Computed values

tetragonal LaY2BiSe4 (P4/mmm, tetragonal) by GGA-PBE -> density of states within about 0.4 eV of the Fermi energy 0.525 states/eV per atom, highest Γ-point phonon frequency of the simulation cell 190.6 cm⁻¹
rhombohedral ordered Ge0.125Si0.875 (R3, rhombohedral) by GGA-PBEsol -> unit-cell parameter a 9.409 Å, lattice constant c 5.749 Å
Bi5SbSe9, sheet by r²SCAN -> formation energy per atom -0.4 eV atom⁻¹
(100) orthorhombic PdSi surface, 5.6-Å-thick slab by GGA-PBE -> mean nearest-neighbor separation 2.419 Å, film thickness (nucleus to nucleus) 4.504 Å, shortest interatomic contact 2.417 Å
(010) orthorhombic ordered Hf0.8Zr0.2N surface (Immm, orthorhombic), 6.8-Å-thick slab by GGA-PBE -> mean nearest-neighbor separation 2.206 Å, film thickness (nucleus to nucleus) 4.811 Å, shortest interatomic contact 2.138 Å
(100) orthorhombic TiMo surface (Cmmm, orthorhombic), 10.9-Å-thick slab by EAM (force field) -> γ_surf 2.0 J m⁻²
(110) cubic TiCo surface (Pm-3m, cubic), 10.4-Å-thick slab by DFT-LDA -> density of states within about 0.2 eV of the Fermi energy 0.890 states/eV per atom, maximum atom-resolved spin moment 0.003 μB
cubic CoNi3Si8 (Pm-3m, cubic) by GGA-PBEsol -> density of states within about 0.4 eV of the Fermi energy 0.190 states/eV per atom
monoclinic Zn2As3I (C2/c, monoclinic) by GGA-PBE -> theoretical bandgap 0.9 eV
SnS, atomically thin sheet by GGA-PBEsol -> IP 4.5 eV
orthorhombic ScGaAl2N4 (Pmm2, orthorhombic), Cd substitutional on Al (Cd(Al)) (site 3 of 4), 25% Cd doping by PBE0 (remark: doubtful) -> total spin magnetic moment of the cell 0.248 μB, maximum atom-resolved spin moment 0.089 μB
BP (P63/mmc), sheet, 3 layers by DFT-LDA -> energy of cleavage 0.2 J m⁻²
2H-SnS2, atomically thin sheet, N = 5 layers by rev-vdW-DF2 -> electron affinity (EA) 5.5 eV; vs experiment: SnS2 (P-3m1): electron affinity = 4.24 eV
monoclinic Zr3Ta4C7 (C2/m, monoclinic), P substitutional on C (P(C)) (next to 6 Ta), 14.3% P doping by r²SCAN -> density of states within about 0.4 eV of the Fermi energy 0.295 states/eV per atom
Ga6Te3Se2S, atomically thin sheet by rev-vdW-DF2 (remark: doubtful) -> IP 5.2 eV
(100) tetragonal YTaO4 surface (I-4m2, tetragonal), 4.0-Å-thick slab by GGA-PBEsol -> IP 7.1 eV